Computed values

Q: What does rev-vdW-DF2 give for TaH3Cp2 adsorbed on N-terminated ε-TaN(10-11) (remark: this method missed its lab check on binding energies; an adsorbate's ring lies on the surface, and has nearly left its metal)?
A: The harmonic-oscillator adsorption free energy at 10 Pa, 200 °C is -2.13 eV, the harmonic-oscillator adsorption free energy at 10 Pa, 300 °C is -1.84 eV and the harmonic-oscillator adsorption free energy at 10 Pa, 400 °C is -1.54 eV.

Task: estimate the transition-state theory with Eckart tunneling on PBE0-D3(BJ)//ωB97X-D3(BJ) result for the gas-phase silylation TaH3Cp2 + SiH4 → TaH3(SiH3)Cp + CpH (remark: not checked against measurements).
Answer: log10 k_HPL at 100 °C (k in cm³/molecule/s) -42.3, log10 k_HPL at 200 °C (k in cm³/molecule/s) -34.6, log10 k_HPL at 300 °C (k in cm³/molecule/s) -30.1 and log10 k_HPL at 400 °C (k in cm³/molecule/s) -27.5

Q: What does LAK on r2SCAN geometries give for an O atom (bonded to 2 Ga and 1 Zn; to 2 Ga and 2 Zn without the defect; 3.46 Å from the defect) at interstitial H (charge -1; as H on metal; nearest metals Ga at 1.5 Å, Ga at 3.3 Å, Zn at 3.3 Å, Ga at 3.3 Å and Ga at 3.4 Å) in amorphous Ga-Zn oxide (Ga:Zn = 2:1) (remark: such values missed their lab check; a learned potential made the glass; usually not the lowest form at this charge; includes a lasting rearrangement of the glass)?
A: The ¹⁷O quadrupole coupling constant (C_Q) is 6.01 MHz.

Q: What does optB88-vdW//rev-vdW-DF2 give for MoOF₄* → MoF₄* + O* on Mo(110) precovered with 3.6 C₂H₅/nm² (1.12 nm² cell) (remark: the same calculation in rev-vdW-DF2 missed its lab check on clean surfaces' barriers; the layer rearranges into a higher form than its reference, and a lower one may exist; it may split as it lands)?
A: The activation energy from the adsorbed reactant is 0.21 eV.

Task: estimate the HSE06 on r2SCAN geometries result for an O atom (bonded to 1 In and 2 Ga at 1.83 to 2.23 Å) in amorphous multicomponent oxide with In, Ga and Zn cations in a mole ratio of 2:1:3 (defect-free, quenched sample 4) (remark: such values missed their lab check; a learned potential made the glass).
Answer: ¹⁷O quadrupole coupling constant (C_Q) 4.23 MHz

Task: estimate the RPBE on r2SCAN geometries result for Ru on Si's site in Ni2Si [Pnma] (remark: not checked against measurements).
Answer: dissolution energy of Ru with elemental bulk Ru and Si as reference states 2.87 eV

Q: What does r2SCAN on r2SCAN+rVV10 geometries give for a C atom (in C5H7O2; bonded to H and 2 C) of reacted acetylacetone (enol) (split into C5H7O2 (on Al) and H (on O)) on pristine α-Al₂O₃(11̄02) (coverage 0.82 per nm²) (remark: other products may be lower)?
A: The ground-state QTAIM charge of C is -0.08 e, the Bader charge on core-ionised C, counting the hole's positive charge is -1.27 e and the adsorbate's uptake of Bader electrons in response to core ionisation (overstates the charge transfer) is 0.11.

Task: estimate the DFT (PBEsol) result for perovskite-phase GdScO₃ ((111) film at +2% biaxial strain, space group P21/c) (remark: not checked against measurements).
Answer: strain energy with respect to the stress-free structure 28.9 meV per formula unit and mean in-plane stress (positive for tension) 3.0 GPa